Task: estimate the optB88-vdW//r2SCAN+rVV10 result for the reaction SiPh(OMe)3 → C9H13O3Si* + H* (by C-H scission; SiPh(OMe)3 = trimethoxy(phenyl)silane) on bare (111) face of copper (1.48 nm² of surface per supercell) (remark: r2SCAN+rVV10 missed its lab check on barriers).
Answer: energy barrier with respect to the adsorbed state 1.33 eV and saddle-point energy relative to the isolated reactants 0.44 eV

Task: estimate the HSE06-D3(BJ)//r2SCAN+rVV10 with a CCSD(T) cluster correction result for the etch step (*O)SiF3 + CF4(g) → *OCF3 + SiF4(g) (CF4 breaking the last Si-O back bond; once the site has reacted with 2 HF) on a-SiO2 surface with OH coverage of 4.1 nm⁻² (initial d(Si-F) = 1.56, 1.57, 1.57 Å and d(Si-O) = 1.60 Å at the reacting Si, 1.60 Å bond broken, cell area 1.45 nm²) (remark: r2SCAN+rVV10 missed its lab check on barriers; one patch of a glass that a learned potential made; one site of one small amorphous model; the surface is metastable, as it has a lower form).
Answer: reaction barrier measured from the adsorbed initial state 3.05 eV, ΔE_TS vs. isolated reactants 2.87 eV, reverse barrier from the adsorbed products 2.98 eV and maximum energy increase from any state to any later state along the reaction path, counting desorption 3.05 eV

Q: What does RPBE//r2SCAN+rVV10 give for the reaction BH2* → BH* + H* (decomposition of an adsorbed fragment; the group's H moves to a surface Ge atom that is three or more bonds from its site, and its B atom bonds to a surface Ge atom that is two bonds from its site) at the two atoms of one dimer (Ge-BH2 and Ge-H) on otherwise clean Ge(001)-2×1 (2.56 nm² cell) (remark: r2SCAN+rVV10 missed its lab check on barriers; a state with two lone dangling bonds may have a lower, spin-polarized form; the surface rearranged as it relaxed)?
A: The activation energy barrier (E_a) is 1.92 eV and the backward reaction barrier is 1.30 eV.

Q: What does r2SCAN+rVV10 give for the reaction C3H9OSi* + H* → C3H10OSi at a full inhibitor layer of (diethylamino)trimethylsilane (bound by SiMe3(NEt2) + H* → SiC3H9* + C4H11N; 2.5 per nm²) on a-HfO2 with a surface OH coverage of 6.7 per nm² (1.19 nm² of surface per supercell) (remark: this method missed its lab check on layers' densities and losses; one patch of a glass that a learned potential made)?
A: The kinetic barrier is 1.25 eV, the reaction energy before product desorption is 1.13 eV, the ΔE_rxn to the separated products is 2.03 eV and the ΔE_des (gaseous product) is 0.90 eV.

Task: estimate the r2SCAN+rVV10 result for the reaction Ge (second layer) + Si (top layer) → Ge (top layer) + Si (second layer) (direct exchange between the top two layers; the two bonded atoms swap places directly, with no adatom or vacancy to help) on Cl/Si(001)-(2×1) with ε∥ = +3.0% (slab model with a 2.51 nm² lateral cell) (remark: not checked against measurements).
Answer: activation energy barrier (E_a) 3.58 eV and backward reaction barrier 3.23 eV

Task: estimate the HSE06-D3(BJ)//r2SCAN+rVV10 result for the etch step (*Si)2(*SiH)SiF + HF(g) + H2O(g) → (*Si)(*SiH)SiF2 + *SiH + H2O(g) (HF breaking the Si-Si back bond, with H2O as the proton's relay) on Si(100)-(2×1) passivated with one H per dimer atom (two per dimer) (periodic surface cell, 1.18 nm² in area) (remark: r2SCAN+rVV10 missed its lab check on barriers; a higher saddle may lie on the way; the saddle covers only a later part of the step).
Answer: reaction barrier with respect to the adsorbed reactant 1.34 eV and ΔE_TS (relative to the separated reactants) 0.53 eV

Q: What does HSE06-D3(BJ)//r2SCAN+rVV10 give for the reaction H* + H* → H2(g) (recombinative desorption) at neighbouring atoms of two dimers in one row (Si-H and Si-H) on otherwise clean Si(001)-2×1, with one Sn atom in the nearest like top site that isn't bonded to the site (2.36 nm² cell) (remark: r2SCAN+rVV10 missed its lab check on barriers; a bare dimer is flat rather than buckled in some state)?
A: The activation energy barrier (E_a) is 2.22 eV and the reverse barrier from the adsorbed products is 0.12 eV.

Q: What does ωB97M-V//r2SCAN+rVV10 give for the etch step *OH + *OH → *O + H2O(g) (H2O forming from OH and a neighbouring OH; once the site has reacted with 2 HF) on clean (0001) facet of α-Al2O3 (periodic surface cell, 1.37 nm² in area) (remark: not checked against measurements; the initial surface may have a lower form)?
A: The forward activation energy is 1.56 eV and the reverse barrier from the adsorbed products is 0.02 eV.

Task: estimate the RPBE//r2SCAN+rVV10 result for the reaction N-Ta(NtBu)(NEt2)2* + NH3 → N-Ta(NtBu)(NH2)(NEt2)* + HNEt2 (co-reactant's ligand exchange; following N-H* + Ta(NtBu)(NEt2)3 → N-Ta(NtBu)(NEt2)2* + HNEt2; the grafted Ta is bonded to one NH of the surface) on β-Si3N4(0001) terminated with 6.0 NH2 and 6.0 NH groups per nm² (slab model with a 1.50 nm² lateral cell) (remark: r2SCAN+rVV10 missed its lab check on barriers).
Answer: activation energy with respect to the adsorbed reactant 1.04 eV, energy of the transition state above the separated reactants 1.11 eV, reverse barrier from the adsorbed products 0.30 eV and energetic span δE, max(E_j − E_i) with state j after state i, desorption included 1.11 eV

Q: What does optB88-vdW//r2SCAN+rVV10 give for the reaction C5H7O2* + H2O → Hacac + OH* at a full inhibitor layer of acetylacetone (enol) (bound by Hacac + OH* → C5H7O2* + H2O; 3.1 per nm²) on a-Ta2O5 with a surface OH coverage of 4.7 per nm² (1.27 nm² of surface per supercell) (remark: r2SCAN+rVV10 missed its lab check on layers' densities and losses; one patch of a glass that a learned potential made; the slab has a lower form; the top comes before the co-reactant splits)?
A: The energy barrier with respect to the adsorbed state is 0.49 eV and the saddle-point energy relative to the isolated reactants is -0.06 eV.

Q: What does ωB97M-V//r2SCAN+rVV10 give for the reaction O-H* + WF6 → O-WF5* + HF (first ligand exchange) on hydroxylated (0001) surface of wurtzite-type ZnO, bearing 5.6 bridging OH groups per square nanometre (slab model with a 1.08 nm² lateral cell) (remark: r2SCAN+rVV10 missed its lab check on barriers; a higher saddle may lie on the way; a more strongly bound state lies off this path; other bonds change too; the polar slab has an unscreened field)?
A: The activation energy with respect to the adsorbed reactant is 1.74 eV.

Task: estimate the rev-vdW-DF2//r2SCAN+rVV10 result for the reaction H* + H* → H2(g) (recombinative desorption) at the two atoms of one dimer (Si-H and Si-H) on Si(001)-(2×1)-H surface in which the nearest equivalent top-layer site not bonded to the reaction site holds one As atom (H-free As, 2.36 nm² cell) (remark: r2SCAN+rVV10 missed its lab check on barriers).
Answer: activation energy barrier (E_a) 2.51 eV and reverse barrier from the adsorbed products 0.62 eV

Q: What does r2SCAN+rVV10 give for the reaction MoO2Cl2 → MoO2Cl2* (between the inhibitors) at a full inhibitor layer of pyridine (bound by pyridine → C5H4N* + ½ H2; 4.7 per nm²) on bare W(110) (1.48 nm² cell) (remark: not checked against measurements; the adsorbed precursor is ionized, so this holds only at about one per cell; the inhibitors move aside, over an unknown barrier; the top may be a constrained point on the way into the layer)?
A: The energy barrier with respect to the adsorbed state is 0.25 eV.

Task: estimate the optB88-vdW//r2SCAN+rVV10 result for the reaction [CH3S]* + MoCl5 → Cl* + [CH3S]MoCl4 at a full inhibitor layer of methanethiol (bound by MeSH → CH3S* + ½ H2; 6.2 per nm²) on bare TiN(100) surface (1.78 nm² of surface per supercell) (remark: not checked against measurements; from a constrained structure, not a true saddle; its electronic state is in doubt; the adsorbed precursor is ionized, so this holds only at about one per cell).
Answer: energy barrier with respect to the adsorbed state 0.99 eV

Q: What does r2SCAN+rVV10 give for the reaction Mo(PhEt)2 → Mo(PhEt)* + PhEt* (Mo(PhEt)2 = bis(ethylbenzene)molybdenum) at a full inhibitor layer of 3-hexyne (bound by hexyne → C6H9* + ½ H2; 3.3 per nm²) on bare (110) face of molybdenum (1.54 nm² of surface per supercell) (remark: not checked against measurements; a surface atom is drawn up, over an unknown barrier; from a constrained structure, not a true saddle; its electronic state is in doubt; the inhibitors move aside, over an unknown barrier)?
A: The energy barrier with respect to the adsorbed state is 8.77 eV.

Q: What does RPBE//r2SCAN+rVV10 give for the reaction AsH3(g) + H* → AsH2* + H2(g) (exchange with a surface group; the molecule's H atom bonds to the surface group's H atom, and the rest of the molecule stays on the surface) at a surface P atom on H-passivated InP(001) with a 2×2 reconstruction (one H adsorbed on each dimer, 1.39 nm² slab cell) (remark: not checked against measurements)?
A: The activation energy with respect to the adsorbed reactant is 1.38 eV, the energy of the transition state above the separated reactants is 1.52 eV, the reverse barrier from the adsorbed products is 0.93 eV and the energetic span δE, max(E_j − E_i) with state j after state i, desorption included is 1.52 eV.

Q: What does RPBE//r2SCAN+rVV10 give for the reaction OH* + aniline → NHPh* + H2O (surface group's replacement) on hydroxylated bixbyite In2O3(111), with 3.4 bridging OH per nm² (1.78 nm² cell) (remark: not checked against measurements; a higher saddle may lie on the way; the product isn't quite the equation's)?
A: The activation energy with respect to the adsorbed reactant is 0.02 eV, the energy of the transition state above the separated reactants is 0.24 eV, the reverse barrier from the adsorbed products is 0.00 eV and the energetic span δE, max(E_j − E_i) with state j after state i, desorption included is 0.84 eV.